With PBE0-D3(BJ)//ωB97X-D3(BJ), we obtain for gaseous GaI3 (name: gallium triiodide) (remark: not checked against measurements) an adiabatic ionization energy of 9.18 eV and an adiabatic electron affinity of 2.18 eV.